DFT results

formula & symmetry & system & method & remark & result \\
\hline
SnTe$_3$Y$_4$ (101) surface & I4/mmm, No. 139 & top layer YTe, then YSn & r²SCAN+rVV10 & - & work function 3.1 eV \\
L10 CuAu & P4/mmm & (100) surface, ending in half a plane of Cu over Au & r2SCAN meta-GGA & - & outer atoms move out from slab middle (Cu) -0.40 Å \\
CaInF5 & C2/c & interstitial F & r²SCAN with HSE06 band edges & - & transition level above valence band (+1/0) 1.06 eV; transition level below conduction band (+1/0) 6.31 eV; transition level above valence band (0/-1) 1.91 eV; transition level below conduction band (0/-1) 5.46 eV \\
Pd4Sb & I4/m & (110) surface, ending in half a plane of Sb over Pd & r2SCAN meta-GGA & - & surface energy 1.3 J/m2 \\
NSc$_3$Zn (111) surface & Pm$\bar{3}$m, No. 221 & top layer Sc$_3$Zn, then N & r2SCAN meta-GGA & - & work function 4.2 eV \\
Cu$_2$MgS$_3$SeSi & Cm, No. 8 & P$_{\mathrm{Si}}$ center, in the growth limit that most favours this defect & r²SCAN with HSE06 band edges & - & formation energy with Fermi level in mid gap 1.97 eV \\
Ba$_3$LiO$_9$Ru$_2$ (010) surface & Cmcm, No. 63 & top layer Ba, then half a layer of Li$_2$O$_2$ and 4 O & r2SCAN meta-GGA & - & tensile surface stress averaged over directions 0.5 N/m \\
Zr$_5$Si$_{2.25}$Ga$_{0.75}$ & P6$_3$/mcm, No. 193 & statistically disordered mixed crystal & r2SCAN meta-GGA & - & energy of formation -0.8 eV/atom \\
MgAu2F8 & C2/m & (001) surface, ending in AuF4 over Mg & r²SCAN+rVV10 & - & outer atoms move out from slab middle (Au) -0.01 Å \\
Ca$_5$N$_6$Si$_2$ (11$\bar{1}$) surface & C2/m, No. 12 & top layer Ca (out of CaN), then N (out of CaN) and Si, from the bulk band edges & r2SCAN meta-GGA & - & electron affinity 0.0 eV \\
Cu2HgSnTe4 & I-42m & F on Te's site, in the growth that favours it most & r²SCAN+rVV10 with HSE06 band edges & further charges may be stable & formation energy with Fermi level in mid gap 1.64 eV \\
K$_4$Na$_2$O$_{15}$Si$_6$ & C2/c, No. 15 & Ba$_{\mathrm{K}}$ center, frac. coords [0.06, 0.13, 0.17], Wyckoff symbol 8f & r²SCAN with HSE06 band edges & further charges may be stable & transition level above valence band (+1/0) 5.78 eV; transition level below conduction band (+1/0) 0.21 eV \\
Ba$_3$O$_7$Pt$_2$ (010) surface & Cc, No. 9 & top layer 3 O, then Ba$_3$Pt$_3$O$_2$ & r2SCAN meta-GGA & - & tensile surface stress averaged over directions -0.3 N/m \\
bulk 2H-S$_2$W & - & diffusion of interstitial N, -1 charge state & CCSD(T) embedded in RPA+ & The program warned of gap_may_close; The region's orbitals weren't clearly set apart from the rest in both structures, so the two regions may not be alike; The program warned of embedding_orbital_count_uncertain and gap_may_close; this method missed its lab check & migration barrier (within the (0 0 1) plane) 2.90 eV \\
AlNbO$_6$Ti (110) surface & P4$_2$nm, No. 102 & top layer 3 O, then Al$_2$Ti$_2$Nb$_2$O$_6$, from the bulk band edges & HSE06 hybrid DFT & - & electron affinity 4.9 eV \\
Rh4Si5 & P21/m & - & r2SCAN meta-GGA & - & volume 14 Å³/atom \\
BiSb$_3$Te$_6$ & Cm, No. 8 & F$_{\mathrm{Te}}$ center, Wyck. 2a, frac. coords. 0.41 0 0.8, most defect-favoring growth limit & r²SCAN+rVV10 with HSE06 band edges & further charges may be stable & formation energy with Fermi level at valence band top (charge +1) 1.12 eV; formation energy with Fermi level at valence band top (charge 0) 1.56 eV; formation energy with Fermi level at valence band top (charge -1) 1.92 eV; formation energy with Fermi level at valence band top (charge -3) 2.65 eV \\
cubic O$_3$Y$_2$ & Ia$\bar{3}$, No. 206 & Al$_{\mathrm{i}}$ center, in the growth limit that most favours this defect & r²SCAN with HSE06 band edges & further charges may be stable & formation energy with Fermi level in mid gap -0.42 eV \\
La$_4$O$_4$Se$_3$ & Amm2, No. 38 & neutral V$_{\mathrm{Se}}$ center, 4c site (0.35, 0, 0.36), under Se-rich conditions & r2SCAN meta-GGA & - & unrelaxed formation energy 1.69 eV; change of net moment 0.0 μB \\
β-HgS & - & La$_{\mathrm{Hg}}$ center & r²SCAN+rVV10 with HSE06 band edges & - & transition level above valence band (+1/0) 0.39 eV; transition level below conduction band (+1/0) 0.00 eV \\
AuCa$_2$Sb & Fm$\bar{3}$m, No. 225 & Sn$_{\mathrm{Sb}}$ center, in the growth limit that most favours this defect & r²SCAN+rVV10 with HSE06 band edges & - & formation energy with Fermi level at valence band top (charge 0) 0.24 eV; formation energy with Fermi level at valence band top (charge -1) 0.24 eV \\
La2SiO4Se & Pbcm & (100) surface, ending in Se over La, from the bulk band edges & r2SCAN meta-GGA & - & ionization energy 5.7 eV \\
1T-TiSe2 & P-3m1 & (0001) surface, ending in Se over Ti & r²SCAN+rVV10 & - & work function 5.5 eV \\
SmSI-type ClHfN (0001) surface & - & top layer Cl, then Hf, from the bulk band edges & HSE06 hybrid DFT & - & electron affinity 4.0 eV \\